Computed values

When the (100) facet of ZrTiN in Cmmm (3.5-Å-thick slab) is calculated with r2SCAN+SOC, the theoretical band gap is 0.0 eV.
We ran PET-OMAD-S (machine-learned potential) on HfZr2TiSi4 in Pm and found that its formation energy is -0.9 eV per atom.
When InAlO3 in R3m is calculated with HSE06@PBE, the theoretical smallest direct gap is 4.120 eV.
We ran PBE on the N_C defect in LiC6 in Cmmm (site fraction 1/24) and found that its density of states within about 0.4 eV of the Fermi level is 0.159 states/eV per atom.
When the Br_Te defect (site 4 of 4) in Mo4SSe3Te4 in P3m1 (site fraction 1/12) is calculated with MACE-MPA-0 (machine-learned potential) (remark: doubtful: it includes the strain energy of another functional's geometry), the substitution energy is 0.1 eV.
We ran PBE+D3 on the In_Cd defect in MgCdSSe in P3m1 (site fraction 1/9) (remark: doubtful: it includes the strain energy of another functional's geometry) and found that its substitution energy is 0.8 eV.
We ran PBEsol on the neutral C_i defect in Si4Ge3C in P-43m (32-atom host supercell) and found that its density of states within about 0.4 eV of the Fermi level is 0.208 states/eV per atom.
When the neutral Vac_Sn defect (site 2 of 2) in Sn2Ge3SiN8 in Pm (28-atom supercell, referenced to the pure elements) is calculated with SevenNet-l3i5 (machine-learned potential), the formation energy is 7.5 eV.
When Ga2Al2P3N in I-42m is calculated with PET-OMat-S (machine-learned potential), the shear modulus (Hill average) is 57.00 GPa, the Young's modulus (Hill average) is 142.0 GPa, the highest zone-centre vibration of the computed cell is 553.6 cm⁻¹ and the energy of mixing from GaAlP2 and GaAlN2 in the P-4m2 structure is 124.0 meV/atom.
We ran MACE-MPA-0 (machine-learned potential) on the (10-10) facet of gallium selenide (GaSe) in P6_3/mmc (9.8-Å-thick slab) and found that its surface energy is 0.2 J/m².
When the P_S defect (site 3 of 3) in NbMoS3Se in P3m1 (site fraction 1/12) is calculated with r2SCAN+rVV10, the density of states within about 0.4 eV of the Fermi level is 0.362 states/eV per atom.
When the neutral Vac_F defect (next to 1 Sn) in Tl4GeSnF12 in P-3m1 (36-atom host supercell) is calculated with LDA, the net spin moment of the cell is 1 μB.
When the Pb_Al defect (site 2 of 3) in ordered Ga0.5Al1.5O3 in R3 (site fraction 1/12) is calculated with PBEsol, the substitution energy is 8.2 eV.
When ordered Si3.5Ge1.5C2 in R3m is calculated with PET-OMat-S (machine-learned potential), the shear modulus (Hill average) is 52.73 GPa, the Young's modulus (Hill average) is 136.8 GPa, the elastic constant C11 is 156.3 GPa, the elastic constant C12 is 53.48 GPa, the elastic constant C13 is 99.54 GPa and the elastic constant C33 is 258.6 GPa.
We ran PBE on the (100) facet of PbSi2C3 in Imm2 (9.8-Å-thick slab) and found that its ionization potential is 5.0 eV.
When the (001) facet of CoNiAl2 in Cmcm (4.1-Å-thick slab) is calculated with EAM (force field), the surface energy is 2.7 J/m².